Simulation summary

Within harmonic transition-state theory on RPBE//rev-vdW-DF2, CH3CCCCH2* → CH3CC* + CH2C* over RhAl(110) terminated by Al and Rh, AlCl precoverage 4.9 nm⁻² (1.01 nm² cell) is found to have a log10 of the reverse rate constant in s⁻¹ at 300 °C, per site at unit coverages of 4.3.
Si2N2O/Si(001) interface with a nearby oxygen vacancy (4.0 Å into the amorphous Si2N2O from interface 1, at a site bonded to 2 Si) was studied in TASK (remark: one site in one model; one charge is only metastable; the same calculation in HSE06 missed its lab check), where its E_t − E_v (+2/+1), Si equals -0.06 eV, its E_t − E_v (+2/0), Si equals -0.77 eV and its E_t − E_v (+1/0), Si equals -1.49 eV.
Within rev-vdW-DF2, the CCCH2CH2CH(O)CO/Ir(100) adsorption system (remark: this method missed its lab check) is found to have a formation energy relative to CH4(g), H2O(g) and H2(g) of 5.59 eV.
Within ωB97M-V/SMD//B3LYP-D4, the aqueous cleavage of the Zn-O bond of Zn(OH)(H2O)2-OIn(OH)2(H2O) (a cluster model of an oxide of In, Ga, Zn or Sn, such as IGZO or ITO) by water (3 further explicit waters, in pure water, hydrolysis) (remark: this method missed its lab check; the metal has fewer neighbors than in many solids, so may react far more easily than its film; the metal may hold too few waters; ωB97M-V's barriers on metals are below measured ones; forms with a further bridge, which can be much lower, were left out) is found to have a contribution of the gas-phase electronic energy to Δ‡G at T = 25 °C of 46.5 kJ/mol, a continuum solvation contribution to the Gibbs energy of activation at 25 °C of -17.2 kJ/mol, a ΔZPE term of the free-energy barrier ΔG‡ at 25 °C of 2.4 kJ/mol, a thermal correction to ΔH‡ at 25 °C (ZPE not included) of -2.9 kJ/mol and a −TΔS‡ at 25 °C of 8.9 kJ/mol.
A vanadium atom occupying a B lattice site in c-BN (charge 0, spin 1, about Td symmetry, nucleus: B with 4 N at 1.56 to 1.57 Å, 4.42 Å from the atom with the most spin, mean of 12 alike) was studied in HSE, where its ¹¹B quadrupolar coupling constant C_Q equals 0.02 MHz and its Voronoi spin population of the atom equals 0.000 electrons.
A C atom (bonded to H and 2 C; one of 3 alike) of adsorbed InCp (with a ligand detached from its metal) on clean amorphous InGaZnO4 (coverage 0.86 per nm²) was studied in r2SCAN on r2SCAN+rVV10 geometries (remark: one small patch, and a learned potential made the glass; partly dissociated, with a bond stretched by over 18%), where its ground-state Bader charge of C equals -0.10 e, its Bader charge on C in the core-hole state, including the charge of the hole equals -1.24 e, its Bader electron gain ΔN of the adsorbate in response to core ionization (overestimates the transferred charge) equals 0.24 and its range of initial-state C 1s core-level shifts among like atoms (max − min) equals 0.24 eV.
The Zn_Al-C_Al complex in alpha-Al2O3 (charge +2, spin 1, about C1 symmetry, nucleus: O with 2 Al at 1.86 to 1.90 Å and 1 Zn at 1.96 Å, with the most spin) was studied in HSE, where its ¹⁷O principal hyperfine coupling constant (smallest in magnitude) equals 32.4 MHz, its ¹⁷O A-tensor eigenvalue of intermediate magnitude equals 34.9 MHz, its principal component of A(¹⁷O) with the largest absolute value equals -147 MHz and its core-polarization contribution to the ¹⁷O isotropic hyperfine coupling constant equals 51.6 MHz.
Within PBEsol ΔSCF on r2SCAN geometries, a Hf atom (bonded to 6 O at 2.02 to 2.71 Å and 1 N at 2.14 Å; bonded to the added N; 3.0 Å into the orthorhombic Hf0.5Zr0.5O2 from the electrode's outer plane that the polarization points away from) at N on O's site (1.3 Å outside the electrode's outer plane that the polarization points away from) in a stack of orthorhombic Hf0.5Zr0.5O2 between W(001) electrodes with 6.0 more O per nm² (remark: atoms' shifts narrowly missed their lab check; one small model of the interface; the stack has a lower, rebuilt form; the frozen core made Hf's shifts 21% too large in test molecules) is found to have a Hf 4f core-level shift relative to the same atom in the defect-free structure of -0.33 eV, a Hf 4f binding-energy shift excluding final-state screening, vs. the same atom with no defect of -0.17 eV and a final-state contribution to the Hf 4f core-level shift relative to the same atom without the defect of -0.16 eV.
Within r2SCAN + T-matrix and Boltzmann transport, a B_In center in cubic In2O3 (C2-symmetric In site, charge +3, 1 unpaired electron, B relaxed off the site, no free-carrier scattering, 1e20 defects/cm³) (remark: this method missed its lab check on dopants that give free carriers; the defect's scattering is probably a little low; leaves out scattering by the defect's spin or reorientation) is found to have a mean defect-induced phonon scattering rate at 0.5 THz of 0.16 ns⁻¹, a mean defect-induced phonon scattering rate at 1 THz of 2.7 ns⁻¹, a mean defect-induced phonon scattering rate at 1.5 THz of 16 ns⁻¹, a mean defect-induced phonon scattering rate at 2 THz of 55 ns⁻¹, a mean defect-induced phonon scattering rate at 3 THz of 140 ns⁻¹ and a mean defect-induced phonon scattering rate at 4 THz of 130 ns⁻¹.
a single Al adatom on Si(100)-(2×1), with one OH and one H on each dimer, and every OH on the same side of the row was studied in transition-state theory on r2SCAN+rVV10 (remark: this method missed its lab check on barriers; the adatom is only metastable, as it can react with the surface; a lower route may have been missed; may depend on the cell and k-mesh), where its hopping rate per path in the easiest direction at 25 °C equals 260 s⁻¹, its hopping rate per path in the easiest direction at 100 °C equals 33000 s⁻¹, its hopping rate per path in the easiest direction at 250 °C equals 8.4e+06 s⁻¹ and its hopping rate per path in the easiest direction at 400 °C equals 1.8e+08 s⁻¹.
Adsorbed atomic H on the (111) surface of Co (Fm-3m) (unreconstructed, with the B step (close-packed, with a triangular microfacet), on the vicinal (332) surface with terraces 11.3 Å wide, one H per 7.3 Å of step, with H at the step, bonded to 2 Co of the step's foot, 1 Co of the terrace and 1 Co of the step's edge) was studied in GGA-PBEsol (remark: not checked against measurements; on a coarse k-mesh; may be a saddle), where its relative energy ΔE with respect to the preferred site at the step equals 0.24 eV.
Within RPBE on r2SCAN geometries, one impact of a neutral 25 eV F atom on fluorinated m-HfO2(-111) slab with F coverage of 18.3 nm⁻² (incident along the normal, aimed at a point 0.1 Å from the highest Hf atom, on a line that passes 0.54 Å from F 1.8 Å above the top and 0.10 Å from Hf at the top, slab at 0 K, at the moment of the greatest force on the projectile) (remark: not checked against measurements; one trajectory, not a mean) is found to have an E_pot relative to the resting slab plus the isolated projectile of 10.88 eV.